Calculated properties

TaWB2 [Amm2] / r²SCAN / unscreened plasma energy of free electrons 6.38 eV / least unscreened plasma energy over polarisations 5.57 eV / plasmonic quality −ε1/ε2 at 633 nm 0.20 / sunlight absorbed by an opaque piece 38 % / daylight through a 10 nm film 27 % / width of hyperbolic range 0.00 eV
Co8O2(TeO6)(AsO4)2 [P21/c] / r2SCAN+U / largest spin moment within a sphere 2.60 μB / best other order less best altermagnet -1.8 meV per magnetic atom
BaPbCu2F8 [I422] / r2SCAN+U / largest spin moment within a sphere 0.78 μB / best other order less best altermagnet -0.3 meV per magnetic atom
CrCsO7V2 [P2/c, No. 13] / r2SCAN+U / elastic constant (C46) -16.1 GPa
IrO6PdSr2 [C2/m, No. 12] / r²SCAN / electron density of states mass 4.6 m_e / effective density of conduction states at 300 K 2.5e+20 per cm³ / distance to the next conduction band of its spin 0.04 eV / hole mass 2.5 m_e / hole density of states mass 5.2 m_e / effective density of valence states at 300 K 2.9e+20 per cm³
Rb3NdTm2Te6 [C2/m] / r2SCAN+rVV10 / electron effective mass 0.49 m_e
Pd2AgAl8 [C2/m] / r²SCAN / computed band gap 0.00 eV
YGaSn [P3m1] / r²SCAN / field gradient Vzz (Sn) -2.85 ×10²¹ V/m² / field gradient's asymmetry (Sn) 0.00